First-principles data

1. α-cristobalite SiO2(101) with 4.9 single Si-OH groups per nm², etch step (*O)3SiF + CH2F2(g) → (*O)2SiF2 + *OCH2F (CH2F2 breaking the Si-O back bond), 1.63 nm² cell: transition-state theory on HSE06-D3(BJ)//r2SCAN+rVV10 (remark: r2SCAN+rVV10 missed its lab check on barriers) log10 of the rate of crossing the barrier in s⁻¹ (from the gas at 1 Torr, per free site, 25 °C) -42.5, log10 of the rate of crossing the barrier in s⁻¹ (from the gas at 1 Torr, per free site, 250 °C) -23.6, log10 of the rate of crossing the barrier in s⁻¹ (from the gas at 1 Torr, per free site, 600 °C) -13.3, log10 of the rate constant of crossing the barrier in s⁻¹ (from the adsorbed state, 25 °C) -37.3, log10 of the rate constant of crossing the barrier in s⁻¹ (from the adsorbed state, 250 °C) -16.3, log10 of the rate constant of crossing the barrier in s⁻¹ (from the adsorbed state, 600 °C) -5.1